Calculated properties

[DD-PBE0] thortveitite-type In2Ge2O7 (C2/m), substitutional Mn on the Ge site (Mn_Ge), 1 of 6 replaced: calculated widest band gap in the vicinity of the Fermi level = 3.733 eV, calculated occupied-unoccupied gap = 3.733 eV, total magnetization of the cell = 3 Bohr magnetons, maximum local spin moment = 2.560 Bohr magnetons [experiment: undoped In2Ge2O7 (C2/m): band gap 4.43 eV]
[r²SCAN] BaSi2 (Pnma), substitutional Be on the Si site (Be_Si) (site 3 of 3), 1 of 16 replaced: substitution energy E_sub = 2.05 eV